- orthorhombic YNiGeSi(131) surface (space group Cmcm): PET-MAD (on structures that it relaxed, not DFT) activation energy for dissociative chemisorption of H2(g) (ML potential energies and geometries) 0.00 eV, activation energy for H2* dissociation (ML potential energies and geometries) 0.26 eV
- tetragonal ZrTiSb(001) surface (space group I4/mmm): PET-MAD (on structures that it relaxed, not DFT) activation energy for dissociative chemisorption of H2(g) (ML potential energies and geometries) 0.52 eV, activation energy for H2* dissociation (ML potential energies and geometries) 0.77 eV
- YZrSb (space group I4/mmm), (001) surface: PET-MAD (on structures that it relaxed, not DFT) activation energy for dissociative chemisorption of H2(g) (ML potential energies and geometries) 0.76 eV
- ThAl2Si2 (space group P4/mmm), (100) surface: PET-MAD (on structures that it relaxed, not DFT) activation energy for dissociative chemisorption of H2(g) (ML potential energies and geometries) 0.00 eV